Simulation summary

rev-vdW-DF2 predicts that Rh(CH2CHCH2)(CO)2_ad → Rh(CH2CHCH)(CO)2_ad + H_ad on RhSi(011) (MnP-type, Si-terminated, axes b < a < c) (remark: this method missed its lab check; a lower path, on which other bonds change too, may exist) has an activation barrier from the adsorbed reactant of 1.38 eV and an energy of the transition state relative to the gas-phase reactant of -1.44 eV.
rev-vdW-DF2 predicts that the reaction Mo(EtCp)2* → Mo(cyclo[C(CHCH3)CHCHCHCH])(EtCp)* + H* on Mo(110) (remark: this method missed its lab check) has an activation barrier from the adsorbed reactant of 0.54 eV.
rev-vdW-DF2 gives the reaction Ir(EtCp)* → Ir* + (EtCp)* on Ir(111) (remark: this method missed its lab check; the saddle has no imaginary mode on a rigid slab; DFT didn't follow the whole path) an activation barrier from the adsorbed reactant of 1.73 eV.
rev-vdW-DF2 predicts that iodine transfer from adsorbed SiF2I to the Si-terminated (10-11) surface of hexagonal MoSi2 to form adsorbed SiF2 (remark: this method missed its lab check; the surface itself rearranges) has an activation barrier from the adsorbed reactant of 0.33 eV.
optB88-vdW//rev-vdW-DF2 gives the splitting of surface-bound CH3CHC into surface-bound CH2CHC and one hydrogen adatom on the (001) face of beta-Mo2N terminated by molybdenum and nitrogen (remark: the same calculation in rev-vdW-DF2 missed its lab check) an activation barrier from the adsorbed reactant of 0.81 eV.
r2SCAN+rVV10//rev-vdW-DF2 predicts that bond scission in CHC* to give CH* and C* on a δ-Ni2Si(100) slab terminated by Ni atoms (bulk cell with b < a < c) (remark: the same calculation in rev-vdW-DF2 missed its lab check) has an activation barrier from the adsorbed reactant of 1.79 eV.
rev-vdW-DF2 predicts that the CH3CCCCH2_ads → CH2CCCCH2_ads + H_ads step on the Ru/Si-terminated surface of CsCl-type RuSi(110) (remark: this method missed its lab check) has an activation barrier from the adsorbed reactant of 0.78 eV.
r2SCAN+rVV10//rev-vdW-DF2 predicts that CH3N* → CH2N* + H* on Hf/N-terminated HfN(100) (remark: the same calculation in rev-vdW-DF2 missed its lab check; the program warned about an electronic state) has an activation barrier from the adsorbed reactant of 0.49 eV.
r2SCAN+rVV10//rev-vdW-DF2 gives the reaction P2* → 2 P* on Al/Co-terminated CoAl(110) (remark: the same calculation in rev-vdW-DF2 missed its lab check; the saddle has no imaginary mode on a rigid slab; the slab's lower magnetic state isn't used) an activation barrier from the adsorbed reactant of 0.27 eV.
optB88-vdW//rev-vdW-DF2 predicts that breakdown of COOH already adsorbed on Al/Sc-terminated Al3Sc(111) into CO* and OH* (remark: the same calculation in rev-vdW-DF2 missed its lab check) has an activation barrier from the adsorbed reactant of 0.47 eV.
rev-vdW-DF2 gives the reaction Ta(NH3)Br5* → Ta(HBr)(NH2)Br4* on N-terminated ε-TaN(10-11) (remark: this method missed its lab check; the path may rise further; only an estimate, as no saddle converged; the top lies below the separated reactants or products) an activation barrier from the adsorbed reactant of 0.17 eV.
rev-vdW-DF2 gives dissociation of adsorbed SiHOCH3 into SiOCH3* and H* on Si-terminated NbSi2(10-12) (remark: this method missed its lab check; the surface itself rearranges) an activation barrier from the adsorbed reactant of 0.09 eV.